Calculated properties

ωB97M-V//ωB97X-D3(BJ) gives gaseous AlI3 (name: aluminium triiodide) a cation relaxation energy (E_relaxed − E_neutral geometry) of -0.44 eV and an energy change of the anion on relaxation from the neutral geometry of -1.40 eV.

CCSD(T)//PBE0-D3(BJ) gives the gas-phase reaction HI → H + I (remark: not checked against measurements) a Δ_rH(298 K) of 293.5 kJ mol⁻¹.

rev-vdW-DF2//r2SCAN+rVV10 predicts that SiCl2 adsorbate on NH2/NH-terminated β-Si3N4(0001) (6.0 NH2 nm⁻², 6.0 NH nm⁻²) (coverage 0.67 per nm², intact) (remark: not checked against measurements; at best metastable, as a reacted form is lower in r2SCAN+rVV10) has an E_ad (negative values indicate attraction to the surface) of -1.48 eV.

r2SCAN+rVV10 gives the reaction Si-H* + GaMe3 → Si-GaMe2* + CH4 (ligand exchange on a hydrogen-ended surface) on Si0.5Ge0.5 (100) (2x1, H termination, 1 H/dimer atom) (1.22 nm² cell) (remark: one random arrangement of the alloy) a ZPE correction to the activation barrier, relative to the adsorbed state of -0.02 eV, a ZPE correction to the apparent activation barrier, measured from the separated reactants of 0.02 eV, a change in the pre-reaction adsorption energy on including ZPE of 0.04 eV and a zero-point correction to ΔE_rxn, from the separated reactants to the separated products of 0.09 eV.

transition-state theory on HSE06-D3(BJ)//r2SCAN+rVV10 predicts that the reaction O-[C4H12NSi]* + MoO2Br2 → O-MoOBr2(O[C4H12NSi])* at a full inhibitor layer of bis(dimethylamino)dimethylsilane (bound by SiMe2(NMe2)2 + H* → SiC4H12N* + C2H7N; 2.1 per nm²) on non-crystalline SiO2 with 4.1 surface OH groups per square nanometer (1.45 nm² cell, gas at 10 Pa) (remark: not checked against measurements; one patch of a glass that a learned potential made; the slab has a lower form; with estimated vibrations) has a log10 of the surface reaction rate constant relative to the adsorbed state, k in s⁻¹, T = 400 °C of 1.1.

r2SCAN predicts that the (111)[1-10] symmetric tilt grain boundary in θ-CuAl2 (remark: may include another fault beside the boundary; a lower structure may exist) has a shortest Al–Al interatomic distance of 2.62 Å, a minimum Al–Cu separation of 2.36 Å and a shortest Cu–Cu interatomic distance of 2.39 Å.

PBE0-D3(BJ)/SMD//B3LYP-D4 predicts that the aqueous oxidation of the Si-Si bond of Si(OSiH3)3-SiH3 (a cluster model of silicon under its native oxide) by peracetic acid (3 further explicit waters, etchant at 1 mol/L, multistep oxidation) (remark: this method missed its lab check) has a free energy of the pre-reaction complex with respect to the isolated reactants at 25 °C of 25.4 kJ mol⁻¹, a ΔG(separated reactants → intermediate adduct) at 25 °C of 72.7 kJ mol⁻¹, a Gibbs free energy of TS2 (Si–O bond formation, Si–Si and O–O bond cleavage, 2 H transfers) relative to the separated reactants at 25 °C of 77.7 kJ mol⁻¹ and a product-complex free energy at 25 °C, referenced to the free reactants of -497.7 kJ mol⁻¹.

HSE06 + Boltzmann transport with a constant mean free path gives Li2Tl [Cmcm] (r2SCAN structure, axes a < c < b) (remark: not checked against measurements) a relative resistivity change in a transverse magnetic field (orbital effect, averaged over three axes, B times mean free path of 100 T nm) of 1.6 %, a relative resistivity change in a transverse magnetic field (orbital effect, averaged over three axes, B times mean free path of 1000 T nm) of 37 %, a longitudinal orbital MR (three-axis average, field × mean free path = 100 T nm) of 0.48 % and a longitudinal orbital MR (three-axis average, field × mean free path = 1000 T nm) of 13 %.

RPBE//rev-vdW-DF2 gives Al–N(CH3)2 bond scission in Al(N(CH3)2)2Br* yielding Al(N(CH3)2)Br* and N(CH3)2* on the Al/Sc-terminated Al3Sc(111) slab (remark: this method puts whole depositions too far uphill) a ΔE_rxn (species adsorbed separately) of -0.04 eV.

optB88-vdW//rev-vdW-DF2 gives O2 adsorbed on Sc/Si-terminated ScSi(010) (axes c < a < b) (remark: the same calculation in rev-vdW-DF2 missed its lab check; the program warned about an electronic state) an adsorption energy, with more negative values meaning stronger binding of -4.17 eV and a formation energy relative to H2O(g) and H2(g) of 0.60 eV.

ωB97M-V//r2SCAN+rVV10 gives SiHMe3 adsorbed on bare α-Al2O3(0001) (coverage 0.73 per nm², intact) (remark: not checked against measurements; at best metastable, as a reacted form is lower in r2SCAN+rVV10) an E_ad (negative values indicate attraction to the surface) of -0.97 eV.

r2SCAN+rVV10 predicts that GaN constrained to the flat-layered hexagonal structure and containing 6.25% Be on a cation basis plus compensating V_N on 2.08% of the N sublattice (stress-free, one quasi-random Ga45Be3N47 cell) has a mean atomic charge of Ga from Bader analysis of 1.69 e, a mean atomic charge of Be from Bader analysis of 1.74 e and a mean atomic charge of N from Bader analysis of -1.73 e.

r2SCAN on HSE06 geometries predicts that Cu on Ga's site in β-Ga2O3 [C2/m] (charge 0, spin 1, on the Ga site with 6 O at a mean 2.00 Å, about Cs symmetry, nucleus: Ga with 6 O at 1.94 to 2.08 Å, 3.04 Å from the atom with the most spin, mean of 2 alike) has an e²qQ/h for ⁶⁹Ga of 10.5 MHz and a net unpaired spin inside the atomic Voronoi polyhedron of -0.001 electrons.

RPBE//rev-vdW-DF2 gives N2H4 adsorbed on the Ru(0001) surface at an ethylbenzene precoverage of 1.3 nm⁻² (1.59 nm² cell, PhEt: ethylbenzene) (remark: the same calculation in rev-vdW-DF2 missed its lab check on clean surfaces) an adsorption energy, with more negative values meaning stronger binding of -0.36 eV.

r2SCAN+rVV10 gives a parallel bilayer of PtS2 on HfS2 with its upper layer shifted 5/6 of the cell's long diagonal from AbC CaB stacking (sites lettered from the bottom, anions in capitals, strained to a common lattice, AbC AbC is at 1/3) (remark: not checked against measurements) a relative energy with respect to AbC AbC stacking of 58.88 meV per unit cell, a perpendicular distance between facing atomic planes of neighbouring layers of 3.384 Å and an electrostatic potential difference (vacuum above minus vacuum below) of 31.1 mV.

r2SCAN+rVV10 gives a freestanding ZrO2 membrane with (100) faces and 6 cation layers, derived from the polar oIII polymorph (Pca2_1) (polar axis c, with 1 NH3 taken up on each face per 26 Å² cell) (remark: not checked against measurements) a cation Bader charge averaged over cation layer 1 on both sides (layer 1 = outermost) of 2.62 e, a cation Bader charge averaged over cation layer 2 on both sides (layer 1 = outermost) of 2.68 e and a cation Bader charge averaged over cation layer 3 on both sides (layer 1 = outermost) of 2.68 e.